r2SCAN gives Ga on Si's site next to S on O's site in alpha-quartz SiO2 (P3221) (charge -1) a Bader atomic charge at a single O site (distance to defect centre: 3.2 Å) of -1.63 e, a Bader atomic charge at a single Si site (distance to defect centre: 3.4 Å) of 3.24 e, a Bader atomic charge at a single O site (distance to defect centre: 3.5 Å) of -1.63 e, a Bader atomic charge at a single O site (distance to defect centre: 3.7 Å) of -1.64 e, a Bader atomic charge at a single Si site (distance to defect centre: 3.7 Å) of 3.24 e and a mean Bader charge on 2 O atoms at 3.8 Å from the defect centre of -1.64 e.